* RbSeS2 (P1): optB88-vdW cell volume per atom 30.0 Å^3/atom
* monoclinic S2Se4Sn2Zr (No. 8): PET-MAD-S 1.6+D3(BJ) (machine-learned potential) (remark: without LO-TO splitting) highest Γ-point phonon frequency 314 cm^-1
* cubic AgIrScZr (No. 216), Zr_Ag[0] defect, 32-atom cell, chemical potentials of the pure elements: MS-PBEl (remark: doubtful: it includes the strain energy of another functional's geometry) defect formation energy 0.85 eV
* rhombohedral In3Te4Y (No. 166), In_i[0] defect, calculated in a cell of 32 atoms: r²SCAN+SOC density of states N(E) averaged over approximately E_F ± 0.4 eV 0.302 states/eV per atom
* tetragonal Co2Pt (No. 139): OFR2 density of states N(E) averaged over approximately E_F ± 0.4 eV 0.974 states/eV per atom, spin polarization near the Fermi level -58.48 %, highest spin moment of any atom 1.814 Bohr magnetons
* trigonal MoTa2Ti6 (No. 147), Ti_Ta[0] defect, calculated in a cell of 27 atoms: r2SCAN meta-GGA density of states N(E) averaged over approximately E_F ± 0.4 eV 1.038 states/eV per atom
* orthorhombic AgO8ScTe2(0 1 0) slab (No. 65), 10.7 Å thick layer: r2SCAN meta-GGA γ_surf 0.31 J m-2
* tetragonal Hf5NiRu4 (No. 123): r²SCAN+rVV10 (remark: doubtful: it includes the strain energy of another functional's geometry) enthalpy of formation -0.75 eV atom⁻¹